Computed values

NaInBr4 [P2_12_12_1, no. 19] was studied in DFT (r2SCAN), where its n (E ∥ a) equals 1.812, its refractive index for light polarized along the b axis equals 1.805 and its refractive index for light polarized along the c axis equals 1.787.
Na4SnO3 [Cc, no. 9] was studied in DFT (r2SCAN), where its refractive index n for polarisation along θ = 60° from z, φ = 180° from x equals 1.844, its refractive index for light polarized along the b axis equals 1.865 and its refractive index n for polarisation along θ = 30° from z, φ = 0° from x equals 1.890.
Within DFT (r2SCAN), Li3GaSiO5 [Pna2_1, no. 33] is found to have a n (E ∥ a) of 1.663, a refractive index for light polarized along the b axis of 1.649 and a refractive index for light polarized along the c axis of 1.678.
Within r2SCAN and r2SCAN+rVV10, La3InS6 [Cmc2_1, no. 36] is found to have a n (E ∥ a) of 2.399, a refractive index for light polarized along the b axis of 2.381 and a refractive index for light polarized along the c axis of 2.460.